GGA-PBE predicts that filled skutterudite CeOs₄P₁₂ has a ΔHf of -0.65 eV atom⁻¹.